Task: estimate the GGA-PBEsol result for Sr3SnSe4 (space group Pm-3m) (remark: doubtful: the cell and its end members may not have kept one structure).
Answer: excess enthalpy over a mechanical mixture of Fm-3m SnSe and Fm-3m SrSe 14.86 meV per atom